Calculated properties

## elemental silicon [Fd-3m, #227], Mg substituting for Si at the 30° Shockley partial, Burgers vector 1/6⟨112⟩, line along ⟨110⟩, glide plane (111), core structure: glide set, with its core atoms paired along the line, one defect per 15.4 Å of line
HSE06 on r²SCAN geometries results
remark: the same calculation in r2SCAN missed its lab check
dislocation binding energy with the Fermi level at the middle of the band gap, positive if attractive, defect charge -1 in the bulk and 0 at the dislocation core: 1.02 eV
segregation energy to the dislocation for charge state 0, sign chosen so that positive means attraction: 1.15 eV
segregation energy to the dislocation for charge state -1, sign chosen so that positive means attraction: 0.96 eV
segregation energy to the dislocation for charge state -2, sign chosen so that positive means attraction: 0.77 eV

## molybdenum [Im-3m, #229], Y_Mo at the 1/2⟨111⟩ screw dislocation, Burgers vector b = 1/2⟨111⟩, ξ = ⟨111⟩, linear defect density of 1 per 8.1 Å
DFT-PBEsol results
remark: the same calculation in r2SCAN missed its lab check in other metals
binding energy to the dislocation (positive = attractive): 0.42 eV

## carborundum [P6_3mc, #186], N_C at a 30° C-core Shockley partial on the (0001) basal plane, 4H polytype, Burgers vector 1/3⟨1-100⟩, line along ⟨11-20⟩, glide plane (0001), core structure: glide set, with its core atoms paired along the line, one defect per 12.3 Å of line
DFT-r2SCAN results
remark: this method missed its lab check in Si
dislocation binding energy with the Fermi level at the middle of the band gap, positive if attractive, defect charge +1 in the bulk and 0 at the dislocation core: 1.72 eV
segregation energy to the dislocation for charge state +1, sign chosen so that positive means attraction: 0.42 eV

## gallium monoarsenide [F-43m, #216], iron on the gallium sublattice at the Ga-core 90° Shockley partial dislocation, Burgers vector 1/6⟨112⟩, line along ⟨110⟩, glide plane (111), core structure: glide set, with the double-period reconstruction, one defect per 16.0 Å of line
DFT-r2SCAN results
remark: this method missed its lab check in Si; includes the potential of a charged line, which depends on the cell
binding energy to the dislocation (positive = attractive) at a Fermi level 0.21 eV above the VBM: 0.52 eV
binding energy to the dislocation (positive = attractive) at a Fermi level 0.82 eV above the VBM: 0.09 eV